Simulation summary

According to hybrid DFT (HSE06), O₆PbTaTlZr [Pmn2₁] has a formation energy per atom of -2.41 eV/atom.

According to HSEsol, ordered Hg₀.₅Zn₀.₅As₂ [Pc] has a formation energy per atom of -0.10 eV/atom.

According to DFT (r2SCAN), alpha-zirconium tungstate has a formation energy per atom of -2.66 eV/atom.

According to DFT (r2SCAN), AlBe₂CoLu₂O₈ [P2₁/c] has a formation energy per atom of -3.04 eV/atom.

At the DFT-PBEsol level, ScMgRhSn intermetallic [F4̄3m] shows a formation energy per atom of -0.61 eV/atom.

According to r2SCAN+rVV10, W₄Al₃B₄ (tungsten aluminum boride) [P4₂/nmc] has a formation energy per atom of -0.32 eV/atom.

At the r2SCAN+U level, FeIr₃O₆ (iron iridium oxide) [R3] shows a formation energy per atom of -0.85 eV/atom.

According to DFT (r2SCAN), Sc₄HfP₅ (scandium hafnium phosphide) [P6₃/mmc] has a formation energy per atom of -1.61 eV/atom.

At the DFT (r2SCAN) level, Li₄MgZr₁₅N₂₀ (lithium magnesium zirconium nitride) [Pm] shows a formation energy per atom of -1.77 eV/atom.

At the DFT (r2SCAN) level, Ag₂CuGe₂P₆Si₃ [I4̄2m] shows a formation energy per atom of -0.14 eV/atom.

At the DFT (r2SCAN) level, Zn₂AuGaTe₄ (zinc gold gallium telluride) [I4̄2m] shows a formation energy per atom of -0.41 eV/atom.

At the DFT (r2SCAN) level, CuGeIr₃NaSb₂SnTa₃ [R3m] shows a formation energy per atom of -0.52 eV/atom.

According to DFT (r2SCAN), BeMg₄O₂₅Si₁₀ [P2/c] has a formation energy per atom of -2.99 eV/atom.

According to DFT (r2SCAN), HoScPd intermetallic [Pnma] has a formation energy per atom of -0.68 eV/atom.

According to hybrid DFT (HSE06), cadmium niobate [Fd3̄m] has a formation energy per atom of -2.19 eV/atom.

At the rev-vdW-DF2 level, As₂P₄Si₄W [P6̄m2] shows a formation energy per atom of -0.15 eV/atom.